According to r2SCAN+rVV10, Si(111), with one H on each top Si atom, after adsorbing 1.7 H per nm² (1.15 nm² cell) (remark: a rebuilt layer, which a real surface needn't reach; this method missed its lab check on level shifts) has a highest occupied energy level of the slab with respect to vacuum of -5.08 eV and a lowest unoccupied state of the slab, referenced to the vacuum level of -3.72 eV. At the r2SCAN+rVV10 level, the etch step (*O)SiF3 + CH3F(g) → *OCH3 + SiF4(g) (CH3F breaking the last Si-O back bond; once the site has reacted with 2 HF) on noncrystalline SiO₂ surface with 4.1 OH per 100 Å² (at the Si that starts bonded to F at 1.56, F at 1.57, F at 1.57 and O at 1.60 Å, whose 1.60 Å bond breaks, 1.45 nm² cell) (remark: one patch of a glass that a learned potential made; one site of one small amorphous model; the surface is metastable, as it has a lower form) shows a vacuum-referenced energy of the slab's highest occupied state after reaction and desorption of any volatile product of -7.67 eV, a lowest unoccupied eigenvalue of the reacted slab, referenced to the vacuum level, with no gas-phase products present of -1.47 eV and a Δμ_⊥ per cell (outward positive, post-step minus pre-step surface, any gas product gone) of 0.25 e Å. According to r2SCAN+rVV10, the etch step (*N)2ZrF2 + H2O(g) → (*N)ZrF2(OH) + *NH (H2O breaking the Zr-N back bond; once the site has reacted with 1 HF; Zr in place of the reacting Si atom; the site also has a dative bond to *NH; the site also has a dative bond to *NH2) on β-Si3N4(0001) with 6.0 NH2 and 6.0 NH per nm² (1.50 nm² cell) has a vacuum-referenced highest occupied eigenvalue of the slab prior to the step of -4.74 eV, an E_LUMO − E_vac of the slab before reaction of -0.93 eV and a change in the slab's outward dipole per simulation cell from the unreacted surface to the products before desorption of -0.21 e Å.